First-principles data

r2SCAN+rVV10 run on monoclinic Se (Cc, No. 9) finished: C46 = 2.3 GPa
DFT (r2SCAN) run on cubic InBa2TeO6 (Fm-3m, No. 225) finished: magnetization M = 0.00 μ_B/atom
hybrid DFT (HSE06) run on monoclinic C12H14I2N2 (P21/c, No. 14) finished: calculated E_gap = 1.94 eV
DFT (r2SCAN) run on BaSeF6 (R-3m) finished: calculated E_gap = 4.46 eV
DFT (r2SCAN) run on tetragonal intermetallic MnNiPtZn (I-4m2, No. 119) finished: V_zz at the Mn nucleus = -1.80 ×10²¹ V/m², η of the EFG at Mn = 0.00, abs(C_Q) for Mn = 14.3 MHz, highest Mn NQR frequency = 4.30 MHz, V_zz at the Ni nucleus = 2.44 ×10²¹ V/m², η of the EFG at Ni = 0.00
DFT (r2SCAN) run on ZrNbMn (I4mm) finished: V_zz at the Zr nucleus = -6.26 ×10²¹ V/m², η of the EFG at Zr = 0.00, abs(C_Q) for Zr = 26.6 MHz, highest Zr NQR frequency = 7.99 MHz, V_zz at the Nb nucleus = 5.93 ×10²¹ V/m², η of the EFG at Nb = 0.00
DFT (r2SCAN) run on hexagonal MnPtGa (P63/mmc) finished: R at λ = 450 nm = 46 %, R at λ = 550 nm = 52 %, R at λ = 633 nm = 51 %, R at λ = 650 nm = 52 %
r2SCAN+rVV10 run on tetragonal YbSr2AsCl3 (P4/mmm, No. 123) finished: effective hole mass parallel to the ab plane = 41 m0, hole mass parallel to the c-axis = 8.3 m0
hybrid DFT (HSE06) run on triclinic AgP2F12 (P-1, No. 2) finished: calculated smallest valence-to-conduction band separation at the same k-point = 3.00 eV
DFT (r2SCAN) run on tetragonal EuFe2P2 (europium iron phosphide) (I4/mmm, No. 139) finished: volume = 16.6 Å³/atom
DFT (r2SCAN) run on tetragonal intermetallic NbNiAuZn (P4mm, No. 99) finished: free-carrier plasma energy without interband screening = 6.12 eV, smallest eigenvalue of the unscreened plasma frequency tensor = 4.49 eV, lowest plasmon frequency = 13.16 eV, plasmonic figure of merit −ε′/ε″ at 633 nm = 0.35, solar absorptance of an opaque sample = 36 %, VLT (10 nm film) = 30 %
DFT (r2SCAN) run on monoclinic intermetallic HfGa2Al6 (C2/m, No. 12) finished: free-carrier plasma energy without interband screening = 5.78 eV, smallest eigenvalue of the unscreened plasma frequency tensor = 4.85 eV, lowest plasmon frequency = 15.70 eV, plasmonic figure of merit −ε′/ε″ at 633 nm = 0.32, solar absorptance of an opaque sample = 26 %, VLT (10 nm film) = 8 %
DFT (r2SCAN) run on CsIF2 (P63/mmc) finished: DOS effective mass m_d* of the conduction band = 0.98 m0, effective DOS N_c (T = 300 K) = 2.5e+19 cm^-3, energy distance from the lowest conduction band to the next = 0.54 eV, hole eff. mass = 4.5 m0, valence-band density-of-states effective mass = 7.6 m0, 300 K effective density of valence-band states N_V = 5.3e+20 cm^-3
DFT (r2SCAN) run on cubic intermetallic VMn2Ru (F-43m, No. 216) finished: interband ε_2 at 0.5 eV = 64, interband ε_2 at 0.75 eV = 45, interband ε_2 at 1 eV = 38, interband ε_2 at 1.25 eV = 25, interband ε_2 at 1.5 eV = 24, interband ε_2 at 2 eV = 28
DFT (r2SCAN) run on Sc2InS4 (Fd-3m) finished: interband ε_2 at 3 eV = 1.8, interband ε_2 at 5 eV = 4.9
DFT (r2SCAN) run on rhombohedral intermetallic Ca4Ag2AuZn (R-3m, No. 166) finished: compression modulus = 43 GPa
DFT (r2SCAN) run on hexagonal intermetallic MgZnSn (P63mc, No. 186) finished: ρλ along the worst axis = 27.1 ×10⁻¹⁶ Ω m²
r2SCAN+rVV10 run on monoclinic Sn3TeSe3 (P21/m, No. 11) finished: C46 = 1.2 GPa
DFT (r2SCAN) run on orthorhombic intermetallic Nb12PtSn3 (Pmmm, No. 47) finished: intraband plasma frequency = 2.19 eV, root-mean-square Fermi velocity = 1.81 ×10⁵ m/s, ρλ = 20.8 ×10⁻¹⁶ Ω m², minimum plasma frequency = 1.77 eV, ħω_p (max) = 2.39 eV, resistivity scaling figure of merit ρλ for the best axis = 18.1 ×10⁻¹⁶ Ω m²
DFT (r2SCAN) run on rhombohedral YbAmO4 (ytterbium americium oxide) (R-3m, No. 166) finished: interband ε_2 at 0.5 eV = 11, interband ε_2 at 0.75 eV = 7.3, interband ε_2 at 1 eV = 10, interband ε_2 at 1.25 eV = 5.4, interband ε_2 at 1.5 eV = 4.4, interband ε_2 at 2 eV = 3.7
DFT (r2SCAN) run on hexagonal ZnV4C2As (P-6m2, No. 187) finished: compression modulus = 182 GPa
DFT (r2SCAN) run on Zr5Ir (C2/m) finished: C44 = 47.4 GPa, C55 = 50.2 GPa, C66 = 50.5 GPa, C15 = -6.3 GPa, C25 = -7.2 GPa, C35 = 17.3 GPa
DFT (r2SCAN) run on HP-RbB3O5 finished: effective mass of electrons = 0.58 m0
r2SCAN+rVV10 run on tetragonal AcPbO2Br (I4mm, No. 107) finished: C11 = 101 GPa, C12 = 46.4 GPa, C13 = 20.1 GPa, C33 = 33.5 GPa, C44 = 19.0 GPa, C66 = 47.9 GPa
r2SCAN+rVV10 run on IrOF2 (Pca21) finished: formation energy from the elements = -1.33 eV atom⁻¹
DFT (r2SCAN) run on orthorhombic Y7SiSe5 (Cmcm, No. 63) finished: calculated E_gap = 0.00 eV
DFT (r2SCAN) run on CaRh4In6 (I-42m) finished: interband ε_2 at 0.5 eV = 85, interband ε_2 at 0.75 eV = 48, interband ε_2 at 1 eV = 41, interband ε_2 at 1.25 eV = 26, interband ε_2 at 1.5 eV = 20, interband ε_2 at 2 eV = 16
DFT (r2SCAN) run on Be4B6O12S (I-43m) finished: volume = 8.0 Å³/atom
hybrid DFT (HSE06) run on LaNiPoO6 (C2) finished: calculated E_gap = 2.54 eV
r2SCAN+U run on triclinic CuLi6B4O10 (P-1, No. 2) finished: average Bader charge of Li = 0.90 e, average Bader charge of Cu = 1.22 e, average Bader charge of B = 2.41 e, average Bader charge of O = -1.63 e
DFT (r2SCAN) run on tetragonal intermetallic CaPt2AlSn (P4/nmm, No. 129) finished: electronic density of states N(E_F) with SO coupling = 0.54 per eV per atom
DFT (r2SCAN) run on tetragonal intermetallic MgMnIr2 (P4/mmm, No. 123) finished: intraband plasma frequency = 3.47 eV, root-mean-square Fermi velocity = 3.18 ×10⁵ m/s, ρλ = 16.2 ×10⁻¹⁶ Ω m², minimum plasma frequency = 3.03 eV, ħω_p (max) = 3.68 eV, resistivity scaling figure of merit ρλ for the best axis = 15.8 ×10⁻¹⁶ Ω m²